When an Ag_Zn center (site 3 of 3) in ordered Mg0.4Zn0.6O (Cm, no. 8) (substitution level 1/9) is calculated with GGA-PBEsol, the total spin moment per cell is 0.997 Bohr magnetons and the maximum local spin moment is 0.289 Bohr magnetons.